First-principles data

r²SCAN+rVV10 run on unpaired N bond backed by two Si near the interface of nitrided SiO2 on pseudomorphic Si0.75Ge0.25(110) strained to Si, 0.3 Å into the amorphous SiO2 from interface 2, total charge 0, reaction: N-H + H′2 → N-H′ + HH′ (remark: one path at one site in one model; the same calculation in HSE06 missed its lab check) finished: relative energy of the initial configuration (zero: neutral passivated defect alone + gaseous H2) = 0.19 eV, transition-state energy ETS referenced to the isolated neutral passivated dangling bond and H2(g) = 3.41 eV, energy of the final configuration relative to an isolated uncharged passivated centre and one H2 molecule in vacuum = 0.20 eV
HISS run on near-interface Ga dangling bond backed by three N, SiO2 on the polar faces of GaN, 0.7 Å into the GaN from interface 1, the Ga face, (0001), of GaN against SiO2, total charge 0, reaction: among the atoms of Ga-H + H′2, a step that breaks Ga-O, Ga-H and H-H and forms Ga-H and H-H (remark: one path at one site in one model; not checked against measurements) finished: relative energy of the initial configuration (zero: neutral passivated defect alone + gaseous H2) = 0.02 eV
DFT (r2SCAN) run on a Ge dangling bond (backed by two Ge and one O) near the interface of HfO2 on Ge(001), 0.4 Å into the Ge from interface 2, the lower (001) face of Ge against HfO2, total charge 0, reaction: Ge-H + H′2 → Ge-H′ + HH′ (remark: one path at one site in one model; an end point may not be fully relaxed; the path dips below its start; not checked against measurements) finished: relative energy of the initial configuration (zero: neutral passivated defect alone + gaseous H2) = 0.55 eV
HISS run on near-interface N-Si2 dangling bond in the Si3N4/Si(001) system, 3.0 Å into the amorphous Si3N4 from interface 1, total charge 0, reaction: N-H + H′2 → N-H′ + HH′ (remark: one path at one site in one model; not checked against measurements) finished: relative energy of the initial configuration (zero: neutral passivated defect alone + gaseous H2) = 0.32 eV, transition-state energy ETS referenced to the isolated neutral passivated dangling bond and H2(g) = 2.51 eV